[HSE06 on r2SCAN geometries] amorphous InGaZnO4, Zn atom (bonded to 4 O; 3.94 Å from the defect) at an O vacancy (charge +2; the missing O was bonded to 1 Ga and 2 Zn; nearest metals Zn at 2.3 Å, Zn at 3.0 Å, Ga at 3.4 Å, Zn at 3.5 Å and Ga at 3.6 Å) (remark: such values missed their lab check; a learned potential made the glass; includes a lasting rearrangement of the glass; the sign means little, as η is near 1): QCC C_Q for Zn-67 = -24.9 MHz
[HSE06] bixbyite indium(III) oxide [Ia-3], carbon substitutional on oxygen paired with a missing oxygen atom (C_O–v_O), charge +1, spin 1/2, about C1 symmetry, nucleus: In with 4 O at 2.06 to 2.30 Å and 1 C at 2.12 Å, 2.12 Å from the atom with the most spin (remark: this charge is never the stable one; the isotropic part lacks core polarization): smallest-magnitude principal value of the ¹¹⁵In hyperfine tensor = -277 MHz, indium-115 hyperfine tensor eigenvalue with the second-largest absolute value = -288 MHz, largest-magnitude principal component of the indium-115 hyperfine interaction = -292 MHz
[HSE06-D3(BJ)//r2SCAN+rVV10] 2×1-reconstructed Si(100) with both atoms of each dimer terminated by one H apiece, bis(cyclopentadienyl)dimethylhafnium adsorbed, supercell area of 1.18 nm² (remark: not checked against measurements): adsorption energy of the intact molecule, negative when bound = -0.69 eV
[ωB97X-D3(BJ)] gaseous V(NEtMe), name: (ethylmethylamido)vanadium: q_Hirshfeld(V) = 0.15 e, net Hirshfeld charge on the ethylmethylamide ligand = -0.15 e, Hirshfeld atomic spin population of vanadium = 3.93, Hirshfeld spin on the ethylmethylamide ligand = 0.07
[LAK on r2SCAN geometries] amorphous gallium zinc oxide with an atomic Ga:Zn ratio of 1:5, O atom (bonded to 5 Zn; 3.92 Å from the defect) at an O vacancy holding one H (charge +1; as H on metal; the missing O was bonded to 4 Zn; nearest metals Zn at 1.7 Å, Zn at 2.1 Å, Zn at 2.8 Å, Zn at 3.2 Å and Zn at 3.6 Å) (remark: such values missed their lab check; a learned potential made the glass; includes a lasting rearrangement of the glass; the sign means little, as η is near 1): ¹⁷O C_Q = 1.54 MHz
[PBE0-D3(BJ)] gas-phase reaction LiCl → Li + Cl: reactant Li-Cl distance to the leaving group = 2.022 Å, total Wiberg-Mayer bond order to the leaving ligand = 0.30, relaxed bond stiffness (inverse compliance) of the bond being cleaved = 141 N/m, q_Bader(leaving ligand) in the reactant = -0.92 e, electronic dissociation energy with fragments kept at their geometries in the reactant = 454 kJ/mol
[ωB97M-V/SMD//B3LYP-D4 with no outer waters] aqueous [Ti(PO4)(OH)3(H2O)]²⁻, distorted octahedral, singlet, ligand bound by 2 phosphoryl O; ligand, in any protonation state: phosphate: highest occupied orbital eigenvalue εH = -9.478 eV, energy of the lowest unoccupied molecular orbital (which may be diffuse) = 0.842 eV, solvation energy from a continuum solvent model = -881.9 kJ/mol, dipole moment μ about the centre of mass = 9.51 D
[DD-PBE0 on HSE06 geometries] GaN (gallium nitride), phosphorus substitutional on nitrogen paired with an interstitial fluorine atom (P_N–F_i), spin-1/2 center with charge 0, near-Cs symmetry (remark: this charge is never the stable one): total spin population on the F atoms = 0.13 electrons, total spin population on the Ga atoms = 0.20 electrons, total spin population on the N atoms = 0.28 electrons, total spin population on the P atoms = 0.39 electrons
[r2SCAN molecular dynamics] bare W(100) slab, one impact of a neutral 25 eV He atom, incidence along the surface normal, impact parameter 1.08 Å with respect to first-layer W and 1.44 Å with respect to W at 1.5 Å depth, surface temperature 0 K, depth counted downward from the top host atom (remark: one trajectory, not a mean): ΔPE at 0.4 fs = 0.03 eV, ΔPE at 2.2 fs = 0.10 eV, ΔPE at 4.1 fs = 0.29 eV, ΔPE at 6 fs = 1.13 eV, ΔPE at 8 fs = 6.06 eV, ΔPE at 10.2 fs = 6.40 eV
[B3LYP-D4/C-PCM] aqueous cleavage of the Si-N bond of Si(OH)3-N(SiH3)2 (a cluster model of silicon nitride) by water (helped by NH4⁺), associative attack at 1 molar etchant, with 3 more water molecules included explicitly (remark: this method missed its lab check; ωB97M-V's Si-N barriers are far below those from measured etch rates): rise in G at 25 °C evaluated between the same two points as the ωB97M-V barrier = 104.2 kJ/mol
[RPBE + transition-state theory with r2SCAN vibrations] the Ru vacancy on Al-terminated CsCl-type RuAl(111), ideal cut, lowest-energy termination (remark: the same calculation in r2SCAN missed its lab check on pure metals' adatoms; this ideal face wouldn't be stable in equilibrium; uses lower magnetic states in which it wasn't relaxed): log10 of the defect diffusivity in cm²/s at 300 °C = -19.0
[harmonic transition-state theory on optB88-vdW//rev-vdW-DF2] reaction Si3H8* → SiH3SiH2* + SiH3* on Mo/Si-terminated tetragonal MoSi2(110) (remark: the same calculation in rev-vdW-DF2 missed its lab check on barriers; an adsorbate has partly split; it probably has a faster way to split): decadic logarithm of the forward rate coefficient in s⁻¹ at 200 °C = 11.6, decadic logarithm of the forward rate coefficient in s⁻¹ at 300 °C = 11.7, decadic logarithm of the forward rate coefficient in s⁻¹ at 400 °C = 11.8, log₁₀(k_−1/s⁻¹), reverse step, per site with θ = 1 for each reacting adsorbate, T = 300 °C = 10.9